First-principles data

r2SCAN molecular dynamics predicts that the recoil ejection of H from the surface of H-terminated Si(110) (one H per surface Si) after addition of 2.4 HF per nm² (H atom 0.70 Å below the topmost atom, with 1 H-Si bond to the surface, recoil along the outward surface normal, 1.25 nm² cell, 0 K) (remark: this method missed its lab check on differences between elements' cohesive energies; from the kinematics of one elastic head-on hit from behind, so not a sputtering threshold) has a minimum He ion energy to give the threshold recoil of 5.90 eV, a minimum Ne ion energy to give the threshold recoil of 20.9 eV, a minimum Ar ion energy to give the threshold recoil of 39.5 eV, a minimum Kr ion energy to give the threshold recoil of 80.7 eV, a minimum Xe ion energy to give the threshold recoil of 125 eV and a minimum electron energy to give the threshold recoil of 1.74 keV.
r2SCAN meta-GGA gives the aluminum-carbon pair ($\mathrm{Al_{Si}}$–$\mathrm{C_{i}}$) in 4H-SiC (4H polytype, charge +3, Cs symmetry, local vibrational mode: the 7th highest of 7 found about its light atoms, shared by the defect's Al and C, in a phonon gap) (remark: its lab check passed, but had no case like this; further local modes may be missing) a harmonic wavenumber of 653 cm-1 and a harmonic wavenumber (¹³C in place of ¹²C at a C 2.12 Å from the defect's Al) of 644 cm-1.
DFT (PBEsol) gives polar orthorhombic (Pca21) ZrO$_2$ (+3% biaxially strained (101) film, homogeneous polarization reversal along the T-phase path) (remark: not checked against measurements; the tetragonal structure is distorted) a switching barrier of 7.7 meV per formula unit and a spontaneous polarization (half the charge switched along c) of 42.7 μC/cm².
DD-RSH-CAM predicts that a platinum-on-silicon substitution (PtSi) in hafnon (HfSiO$_4$) (remark: spin-orbit coupling matters here, and is left out; less sure for a partly filled d or f shell) has a transition level above valence band (+2/+1) of 1.57 eV, a transition level below conduction band (+2/+1) of 7.32 eV, a transition level above valence band (+1/0) of 2.38 eV, a transition level below conduction band (+1/0) of 6.52 eV, a transition level above valence band (0/-1) of 4.05 eV and a transition level below conduction band (0/-1) of 4.84 eV.
LAK on r2SCAN geometries predicts that cubic BN (F-43m) with Mg on 6.25% of the B sites (5.3×10²¹ cm⁻³) (periodic array of neutral dopants, at the undoped r2SCAN lattice, no spin-orbit coupling) (remark: not checked against measurements) has a dopant scattering potential for holes (rms matrix element times cell volume, between states 1.23 Å⁻¹ apart and 0.47 eV from the band edge) of 63 eV Å³.
PBEsol on r2SCAN geometries predicts that solute Pd atoms in V$_2$N (No. 162) (chemical potentials bounded by the elemental phases or spontaneous vacancy formation, competing compounds not considered) (remark: not checked against measurements) has an equilibrium activation energy of diffusion as an interstitial, from its most stable site (V-rich) of 3.97 eV and an equilibrium activation energy of diffusion as an interstitial, from its most stable site (N-rich) of 5.66 eV.
DD-r2SCAN gives Mg on Hf's site in HfO2 (Pca21) (net spin 0 μB at charge 0 and 1 μB at charge -1) (remark: one charge is never the lowest (negative U); such values missed their lab check) a relaxation energy (charge -1, from the geometry of charge 0) of 4.53 eV.
PBEsol (partly with r2SCAN force constants) + T-matrix and Boltzmann transport gives substitutional B on the Zn site in zinc telluride (ZnTe) (q = +1, n$_{def}$ = 1 × 10²⁰ cm⁻³, no scattering by free carriers) (remark: the same calculation in r2SCAN missed its lab check on dopants that give free carriers; the defect's scattering is probably a little low) a lattice thermal conductivity at 300 K (free paths limited by boundaries to 20 nm) of 2.45 W/(m K), a lattice thermal conductivity at 300 K (free paths limited by boundaries to 100 nm) of 5.03 W/(m K) and a lattice thermal conductivity at 300 K (free paths limited by boundaries to 1000 nm) of 10.6 W/(m K).
rev-vdW-DF2 gives adsorbed CH$_3$O on Ru(0001) with preadsorbed Cl at 5.9 atoms/nm² (lateral cell area: 1.02 nm²) a shortest bond from adsorbate O to surface Ru of 2.10 Å, a C-H bond length within the adsorbate of 1.10 Å and a C-O bond length within the adsorbate of 1.44 Å.
rev-vdW-DF2 gives the reaction Cu(hfac)(vtms)* → Cu(CF3C(O)CC(CF3)O)(vtms)* + H* on Al-terminated θ-CuAl2(001) precovered with 5.5 C2H5 per nm² (1.83 nm² cell, hfac: hexafluoroacetylacetonate, vtms: vinyltrimethylsilane, SiC5H12) (remark: this method missed its lab check on clean surfaces' barriers; the surface itself rearranges; the layer rearranges into a higher form than its reference, and a lower one may exist; any barrier to entering the layer is left out) an energy of the transition state relative to the gas-phase reactant of 2.33 eV.
RPBE//rev-vdW-DF2 predicts that HCOOH(ads) → HCO(ads) + OH(ads) on EtCp-precovered Ir(211) (1.6 (EtCp) per nm²) (lateral cell area: 1.82 nm²) has an activation barrier from the adsorbed reactant of 0.87 eV and a reverse activation barrier from the separately adsorbed products of 1.64 eV.
DFT (PBEsol) predicts that the band of the Si-N stretch of NH2 bonded to Si (3 modes per cell) at the reacting site before the step N-H* + Mo(NtBu)2(NMe2)2 → N-Mo(NtBu)2(NMe2)* + HNMe2 on NH$_2$/NH-terminated β-Si$_3$N$_4$(0001) (6.0 NH$_2$ nm⁻², 6.0 NH nm⁻²) (A$_{cell}$ = 1.5 nm²) has a mean length of the stretching bonds of 1.732 Å.
HSE06 on r2SCAN geometries predicts that a Zn atom (bonded to 3 O and 1 H; to 4 O without the defect; 1.84 Å from the defect) at an O vacancy holding one H (charge +1; as H on metal; the missing O was bonded to 1 Ga and 3 Zn; nearest metals Ga at 1.8 Å, Zn at 2.3 Å, Zn at 2.4 Å, Zn at 2.5 Å and Zn at 3.6 Å) in gallium zinc oxide (amorphous, 1 Ga per 2 Zn) (remark: such values missed their lab check; a learned potential made the glass; the sign means little, as η is near 1) has a quadrupole coupling C_Q of ⁶⁷Zn of -27.0 MHz.
r2SCAN ΔSCF gives an O atom (neighbours In at 2.19 Å (which has 6 O), In at 2.21 Å (4 O), In at 2.23 Å (6 O), In at 2.23 Å (6 O); 2.85 Å from the defect) at interstitial H (charge -1; as H on metal; nearest metals In at 1.8 Å, In at 3.1 Å, In at 3.4 Å, In at 3.5 Å and In at 3.5 Å) in amorphous In-Ga-Zn oxide (In:Ga:Zn = 4:1:1) (remark: not checked against measurements; a learned potential made the glass; usually not the lowest form at this charge; without the cell's charged background, about 0.2 eV higher per unit of positive charge) a core-level O 1s binding-energy shift (relative to its element's mean in the defect-free film) of -0.43 eV.
r2SCAN meta-GGA gives ScN (No. 225) ((111)[11$\bar{2}$] shear loading, all other σ$_{ij}$ = 0) a volume change (at 1.4% shear strain) of 0.0 %, a volume change (at 3.5% shear strain) of 0.1 % and a volume change (at 7% shear strain) of 0.6 %.
HSE06 hybrid DFT predicts that a mercury-on-indium substitution (HgIn) in bixbyite In$_2$O$_3$ (charge 0, spin 1/2, on the In site with 6 O at a mean 2.19 Å, about C2 symmetry, nucleus: In with 6 O at 2.13 to 2.23 Å, 2.21 Å from the atom with the most spin, mean of 2 alike) has a quadrupole coupling eQVzz/h of ¹¹⁵In of 119 MHz, a field-gradient asymmetry η of 0.71, a net spin on the atom (in its Voronoi cell) of -0.001 electrons, a net s spin on the atom (in its PAW sphere) of -0.002 electrons and a net d spin on the atom (in its PAW sphere) of 0.001 electrons.
r2SCAN+rVV10 predicts that a wurtzite-phase AlN (0001) layer between two grounded Ru (0001) contacts (8 cation planes thick, hcp Ru strained to fit the film, abrupt single-domain model, with 1/3 N removed for each outermost cation at its top interface, polarized toward the top interface) (remark: the same calculation in HSE06 missed its lab check) has an electron barrier (interface that the polarization points away from) of 2.93 eV, an electron barrier (interface that the polarization points toward) of 0.44 eV, a hole barrier (interface that the polarization points away from) of 1.91 eV and a hole barrier (interface that the polarization points toward) of 4.40 eV.
ωB97M-V//r2SCAN+rVV10 predicts that the ligand transfer F* + SiHCl(CH3)2 → Cl* + SiHF(CH3)2, which hands Cl to the added Zn atom (originally bonded to 5 F) on ZnF2(110) with one added ZnF2 unit (1.65 nm² cell) (remark: r2SCAN+rVV10 missed its lab check on barriers; a more strongly bound state lies off this path; the product has a lower form) has an overall barrier (largest rise from any state to a later one, desorption included) of 1.08 eV.
ωB97M-V/SMD//B3LYP-D4 predicts that the aqueous cleavage of the Nb-O bond of NbO(OH)2-ONbO(OH)2 (a cluster model of Nb2O5) by OH⁻ (3 further explicit waters, etchant at 1 mol/L, hydrolysis) (remark: this method missed its lab check; rough, as its top isn't a saddle; the metal has fewer neighbors than in many solids, so may react far more easily than its film; the metal may hold too few waters; ωB97M-V's barriers on metals are below measured ones; forms with a further bridge, which can be much lower, were left out) has a Gibbs energy barrier at 25 °C (largest rise from the reactants or any minimum reached first) of 24.9 kJ/mol and a log10 of the Eyring rate per bond in s⁻¹ (25 °C, 1 mol/L of etchant) of 8.4.
B3LYP-D4/C-PCM predicts that the second transition state in the aqueous cleavage of the B-O bond of BF2-OSi(OH)3 (a cluster model of borosilicate glass) by H2F3⁻ (3 further explicit waters, etchant at 1 mol/L, associative path; at this point: H transfer) has a B-O distance (bond to the leaving group) of 1.538 Å and a magnitude of the imaginary frequency of 46 cm-1.
r2SCAN meta-GGA gives an O atom (bonded to 2 Ga; 2.21 Å from the defect) at an O vacancy (charge +2; the missing O was bonded to 2 Ga and 1 Zn; nearest metals Zn at 2.2 Å, Ga at 2.7 Å, Ga at 3.3 Å, Ga at 3.5 Å and Zn at 3.5 Å) in amorphous Ga-Zn oxide (Ga:Zn = 2:1) (remark: not checked against measurements; a learned potential made the glass; without the cell's charged background, about 0.2 eV higher per unit of positive charge; with the core hole its sign may differ) an initial-state O 1s binding-energy shift (relative to its element's mean in the defect-free film) of -0.72 eV and an initial-state O 1s binding-energy shift (relative to the same atom without the defect) of -0.06 eV.
r2SCAN+rVV10 predicts that a single hafnium atom on the (100) face of platinum (remark: this method missed its lab check on barriers) has a hopping diffusion barrier in the easiest direction of 1.685 eV and a barrier for exchange with a surface atom of 0.588 eV.
r2SCAN meta-GGA predicts that a regular As-As bond with added NH near the interface of Al2O3 on As-terminated In0.5Ga0.5As(001) (1.2 Å deep in In$_{0.5}$Ga$_{0.5}$As, interface 1, top As-terminated In$_{0.5}$Ga$_{0.5}$As(001)/Al$_2$O$_3$ interface) (remark: one site in one model; a lower structure may be missing; includes a wider rearrangement of the stack; not checked against measurements) has a binding energy (positive if bound) relative to a free NH radical (charge +1 before and after) of 3.73 eV, a binding energy (positive if bound) relative to a free NH radical (charge 0 before and after) of 3.46 eV, a binding energy (positive if bound) relative to a free NH radical (Fermi level at the VBM of In0.5Ga0.5As) of 3.46 eV, a binding energy (positive if bound) relative to a free NH radical (Fermi level at mid-gap of In0.5Ga0.5As) of 3.46 eV and a binding energy (positive if bound) relative to a free NH radical (Fermi level at the CBM of In0.5Ga0.5As) of 3.46 eV.
HSE06 ΔSCF on r2SCAN+rVV10 geometries predicts that a Cl atom (bonded to Mo, and to La of the surface) of intact adsorbed MoO2Cl2 on adsorbate-free hexagonal La$_2$O$_3$(0001) (coverage 0.83 × 10¹⁴ cm⁻²) (remark: not checked against measurements; a little less sure, as it converged slowly) has a core-level Cl 2p3/2 binding-energy shift (relative to Cl bonded to Mo in gaseous MoO2Cl2) of -3.29 eV.